Calculated properties

GaBAs2 in R3m, +1.5% biaxial strain in the (0001) plane | PBEsol | perpendicular strain ε⊥ along the (0001) normal -0.575 %
rhombohedral nickel subsulfide, +3% (0001) biaxial strain | PBE | perpendicular strain ε⊥ along the (0001) normal -1.814 %
LaNdO3 in P3m1, no. 156, +1.6% (0001) biaxial strain | LDA | perpendicular strain ε⊥ along the (0001) normal -2.066 %
AlB4N4P in R3m, no. 160, +1.5% (0001) biaxial strain | PBE | perpendicular strain ε⊥ along the (0001) normal -0.438 %
zirconium ditelluride in P-3m1, no. 164, +2% (0001) biaxial strain | PBE+D3(BJ) | perpendicular strain ε⊥ along the (0001) normal -0.938 %
α-silicon nitride, -0.5% (0001) biaxial strain | PBE | perpendicular strain ε⊥ along the (0001) normal 0.302 %
TiMoTe4 in P-6m2, +1.2% biaxial strain in the (0001) plane | rVV10 | perpendicular strain ε⊥ along the (0001) normal -0.818 %
In2AlSbAs2 in P3m1, +1.6% biaxial strain in the (0001) plane | PBEsol | perpendicular strain ε⊥ along the (0001) normal -0.945 %
Co4GeSi3 in R3, no. 146, -1.5% (0001) biaxial strain | r²SCAN | perpendicular strain ε⊥ along the (0001) normal 1.216 %
akimotoite (magnesium metasilicate) in R-3, no. 148, +3% (0001) biaxial strain | PBEsol | perpendicular strain ε⊥ along the (0001) normal -1.295 %
In4TeSe2S in R3m, no. 160, -1.5% (0001) biaxial strain | PBE+D3(BJ) | perpendicular strain ε⊥ along the (0001) normal 1.145 %
W2Se3Te in P3m1, +3% biaxial strain in the (0001) plane | rev-vdW-DF2 | perpendicular strain ε⊥ along the (0001) normal -1.347 %
wurtzite zinc telluride, -0.5% (0001) biaxial strain | PBE | perpendicular strain ε⊥ along the (0001) normal 0.256 %
Ti2CN in R-3m, no. 166, +1% (0001) biaxial strain | r²SCAN | perpendicular strain ε⊥ along the (0001) normal -0.512 %